When the (0001) surface of MgIrF6 [R-3] (ending in half a plane of Mg over 3 F) is calculated with r2SCAN meta-GGA, the filled surface states above valence top is 0.24 eV and the tensile surface stress averaged over directions is -0.8 N/m.